Simulation summary

At the r2SCAN level, orthorhombic Co2Al [#63] shows a Co 3d PDOS per atom integrated over occupied states of 7.8, an EF-referenced center of mass of the occupied Co 3d partial DOS of -2.65 eV, an Al 3p PDOS per atom integrated over occupied states of 2.5 and an EF-referenced center of mass of the occupied Al 3p partial DOS of -4.33 eV.

At the r2SCAN level, monoclinic Mg7Sn5 [#12] shows an ε2^inter(3 eV) of 20 and an ε2^inter(5 eV) of 3.7.

At the r2SCAN+rVV10 level, monoclinic Na2Cd3Cl8 [#12] shows a VB1–VB2 splitting of 0.00 eV.

According to r2SCAN shifted to the HSE06 gap, orthorhombic RaFeN3 [#63] has a computed offset of the absorption onset above the band gap of 0.13 eV, a threshold energy for direct absorption of 10 per micrometer of 2.37 eV, an optical absorption coefficient for vertical transitions at a wavelength of 589 nm of 5.7 per μm and an ideal solar cell efficiency η (thickness L = 0.5 μm, direct absorption) of 23.0 %.

According to HSE06, C9H10HoN3O9 [P-1] (remark: 4f levels left out) has a computed smallest valence-to-conduction band separation at the same k-point of 4.29 eV.

According to r2SCAN, triclinic SrBi6O4(PO4)4 [#2] has an EFG Vzz (Sr) of 4.40 ×10²¹ V/m², a strontium electric field gradient (EFG) asymmetry parameter of 0.77, a Sr quadrupolar coupling constant CQ (absolute value) of 32.4 MHz and a highest zero-field quadrupole resonance frequency of the Sr nuclei of 5.13 MHz.

At the r2SCAN level, rhombohedral NaOsO3 [#146] shows a heat of formation of -1.4 eV/atom.

At the r2SCAN level, SrY2S3 [P-3m1] shows a heat of formation of -2.3 eV/atom.

At the r2SCAN+rVV10 shifted to the HSE06 gap level, DyErO2Br2 [P4mm] (remark: 4f levels left out) shows a threshold energy for direct absorption of 1 per micrometer of 6.03 eV, a computed offset of the absorption onset above the band gap of 0.47 eV, a threshold energy for direct absorption of 10 per micrometer of 6.48 eV, an optical absorption coefficient for vertical transitions at a wavelength of 589 nm of 0.00 per μm and an ideal solar cell efficiency η (thickness L = 0.5 μm, direct absorption) of 0.0 %.

According to r2SCAN+rVV10 shifted to the HSE06 gap, Tl3Y2PuTe6 [C2/m] has a computed offset of the absorption onset above the band gap of 0.28 eV, a threshold energy for direct absorption of 10 per micrometer of 2.92 eV, an optical absorption coefficient for vertical transitions at a wavelength of 589 nm of 3.5 per μm and an ideal solar cell efficiency η (thickness L = 0.5 μm, direct absorption) of 24.7 %.

At the r2SCAN level, orthorhombic Y2Ag2Si3 [#63] shows a reflectance at 450 nm of 48 %, a reflectance at 550 nm of 50 %, a reflectance at 633 nm of 51 % and a reflectance at 650 nm of 51 %.

According to r2SCAN+rVV10 shifted to the HSE06 gap, tetragonal SrGe2As2 [#105] has a refractive index at 589 nm (E ⊥ c) of 4.90 and an index of refraction for c-polarized light (589 nm) of 4.14.